First-principles data

PBEsol, on the structure from r2SCAN, of the electrons alone, at long wavelengths gives tetragonal Li2Sr8O(O2)8 (I4/mmm) a refractive index in PBEsol of 1.832 and a birefringence in PBEsol of 0.076.